DFT results

Within WC, intermetallic ZrVCu2Sn4 (No. 99) is found to have a density of states within about 0.2 eV of the Fermi energy of 0.434 states/eV per atom.
Within DFT-PBEsol, cerium bismuth telluride (CeBiTe) (No. 129) is found to have a density of states within about 0.2 eV of the Fermi energy of 3.437 states/eV per atom, a spin polarization ratio near the Fermi energy of 85.73 % and a largest on-site spin moment of 0.692 μ_B.
Within AM05, LaCuO3 (R-3c) (-0.5% biaxial strain in the (0001) plane) is found to have a density of states within about 0.2 eV of the Fermi energy of 0.281 states/eV per atom.
NbZrB2 (Amm2) was studied in vdW-DF-cx, where its density of states within about 0.2 eV of the Fermi energy equals 0.384 states/eV per atom and its average band velocity magnitude at E_F equals 4.748 10⁵ m/s.
Within HISS, intermetallic Hf5Ir (No. 12) is found to have a density of states within about 0.2 eV of the Fermi energy of 0.639 states/eV per atom.
zirconium nickel silicide (ZrNi2Si2) (No. 139) was studied in vdW-DF, where its density of states within about 0.2 eV of the Fermi energy equals 0.580 states/eV per atom.
Within PBEsol+SOC, PtF2 (P42/mnm) (on the lattice of NiF2) (remark: doubtful: a missing or small moment may come from starting with too little spin, or none) is found to have a density of states within about 0.2 eV of the Fermi energy of 0.453 states/eV per atom.
NaSmSe2 (R-3m) was studied in DFT-PBEsol, where its density of states within about 0.2 eV of the Fermi energy equals 2.302 states/eV per atom, its average band velocity magnitude at E_F equals 0.539 10⁵ m/s, its spin polarization ratio near the Fermi energy equals 99.96 % and its largest on-site spin moment equals 5.204 μ_B.
intermetallic Ir3CuAl6 (No. 156) (+2% (0001) biaxial strain) was studied in DFT-PBEsol, where its density of states within about 0.2 eV of the Fermi energy equals 0.436 states/eV per atom, its energy difference ΔE with respect to the unstrained lattice equals 10.85 meV per atom and its average in-plane stress (σ_xx + σ_yy)/2 (tensile > 0) equals 5.610 GPa.
intermetallic TiTa4Mn5 (No. 123) was studied in DFT (LDA), where its density of states within about 0.2 eV of the Fermi energy equals 0.623 states/eV per atom.
BaMn2PAs (No. 107) was studied in DFT (LDA), where its density of states within about 0.2 eV of the Fermi energy equals 0.679 states/eV per atom, its spin polarization ratio near the Fermi energy equals -30.23 %, its largest on-site spin moment equals 1.432 μ_B, its E_MCA (positive: easy axis, negative: easy plane) equals 0.114 meV per atom, its magnetocrystalline anisotropy energy density (positive for an easy axis) equals 0.981 MJ/m³ and its orbital moment m_orb of the most strongly magnetic element equals 0.042 μ_B.
Within DFT (LDA), barium yttrium cobalt phosphide (BaYCo4P4) (No. 123) (pressurized to 3 GPa) is found to have a density of states within about 0.2 eV of the Fermi energy of 0.747 states/eV per atom.
Ni2AgCuIn2 (P-6m2) was studied in DFT-r2SCAN, where its density of states within about 0.2 eV of the Fermi energy equals 0.471 states/eV per atom.
TaSiC2 (No. 25) was studied in DFT (LDA), where its density of states within about 0.2 eV of the Fermi energy equals 0.343 states/eV per atom and its average band velocity magnitude at E_F equals 4.353 10⁵ m/s.
CaRhH6 (R-3m) was studied in DFT (LDA), where its density of states within about 0.2 eV of the Fermi energy equals 0.155 states/eV per atom.
intermetallic Fe3CoPd4 (No. 123) was studied in N12, where its density of states within about 0.2 eV of the Fermi energy equals 0.853 states/eV per atom, its spin polarization ratio near the Fermi energy equals -71.66 % and its largest on-site spin moment equals 2.798 μ_B.
intermetallic ScTiNi (No. 189) was studied in DFT-r2SCAN, where its density of states within about 0.2 eV of the Fermi energy equals 0.624 states/eV per atom.
Within DFT-PBEsol, lithium samarium silver phosphide (LiSmAg2P2) (No. 164) is found to have a density of states within about 0.2 eV of the Fermi energy of 1.637 states/eV per atom, a spin polarization ratio near the Fermi energy of 88.37 % and a largest on-site spin moment of 5.298 μ_B.
intermetallic TiWPt2Al4 (No. 25) (-3% (001) biaxial strain, out-of-plane dimension fixed) was studied in DFT-HSE06, where its density of states within about 0.2 eV of the Fermi energy equals 0.271 states/eV per atom.
Cu3Au-type PtNi3 (-1% (111) biaxial strain) was studied in TM, where its density of states within about 0.2 eV of the Fermi energy equals 1.369 states/eV per atom, its average band velocity magnitude at E_F equals 2.745 10⁵ m/s, its spin polarization ratio near the Fermi energy equals -67.31 %, its largest on-site spin moment equals 0.753 μ_B, its energy difference ΔE with respect to the unstrained lattice equals 3.921 meV per atom and its average in-plane stress (σ_xx + σ_yy)/2 (tensile > 0) equals -5.038 GPa.
Within DFT-PBEsol, magnesium lanthanum germanide (Mg3La4Ge) (No. 123) (+1.5% (110) biaxial strain) is found to have a density of states within about 0.2 eV of the Fermi energy of 0.975 states/eV per atom, an energy difference ΔE with respect to the unstrained lattice of 3.522 meV per atom and an average in-plane stress (σ_xx + σ_yy)/2 (tensile > 0) of 1.293 GPa.
scandium sulfide (Sc3S2) (No. 166) (-4.5% (10-10) biaxial strain) was studied in MGGAC (remark: doubtful: the average over energy may be far from the value at the Fermi level itself, and can even change the other way), where its density of states within about 0.2 eV of the Fermi energy equals 0.779 states/eV per atom.
intermetallic ZnZrPd2 (No. 194) was studied in DFT-r2SCAN, where its density of states within about 0.2 eV of the Fermi energy equals 0.507 states/eV per atom, its G_Hill equals 44.85 GPa, its isotropic Young's modulus in the Voigt–Reuss–Hill (VRH) scheme equals 122.6 GPa, its C11 equals 219.9 GPa, its C12 equals 131.5 GPa and its C13 equals 108.6 GPa.
Within r2SCAN-L, intermetallic Sc2PdNi3Al2 (No. 156) (remark: doubtful: the average over energy may be far from the value at the Fermi level itself, and can even change the other way) is found to have a density of states within about 0.2 eV of the Fermi energy of 0.723 states/eV per atom.
intermetallic Hf3Zr3CoBi2 (No. 189) (+1% (0001) biaxial strain) was studied in DFT-r2SCAN, where its density of states within about 0.2 eV of the Fermi energy equals 0.634 states/eV per atom, its energy difference ΔE with respect to the unstrained lattice equals 2.591 meV per atom and its average in-plane stress (σ_xx + σ_yy)/2 (tensile > 0) equals 2.125 GPa.
Within DFT-PBEsol, MnFe3Al2 (Cmmm) (at 8 GPa) is found to have a density of states within about 0.2 eV of the Fermi energy of 0.981 states/eV per atom, a spin polarization ratio near the Fermi energy of 43.55 % and a largest on-site spin moment of 1.491 μ_B.
intermetallic AgCu4CoSn2 (No. 25) (+2% (010) biaxial strain) was studied in DFT-PBEsol (remark: doubtful), where its density of states within about 0.2 eV of the Fermi energy equals 0.551 states/eV per atom, its spin polarization ratio near the Fermi energy equals -24.10 %, its largest on-site spin moment equals 0.570 μ_B and its energy difference ΔE with respect to the unstrained lattice equals 6.846 meV per atom.
TiCr2S6 (C2/m) was studied in r2SCAN+rVV10, where its density of states within about 0.2 eV of the Fermi energy equals 0.397 states/eV per atom, its spin polarization ratio near the Fermi energy equals 52.56 % and its largest on-site spin moment equals 2.531 μ_B.
Rh3Al4 (R-3m) was studied in DFT (LDA), where its density of states within about 0.2 eV of the Fermi energy equals 0.477 states/eV per atom.
Within DFT-PBEsol, intermetallic YRu2Cd3 (No. 191) is found to have a density of states within about 0.2 eV of the Fermi energy of 0.998 states/eV per atom.
Within r2SCAN+SOC, intermetallic CaLaGa4 (No. 216) is found to have a density of states within about 0.2 eV of the Fermi energy of 0.532 states/eV per atom.
titanium cobalt silicide (TiCoSi) (No. 189) (-3% (10-10) biaxial strain) was studied in TM, where its density of states within about 0.2 eV of the Fermi energy equals 0.747 states/eV per atom.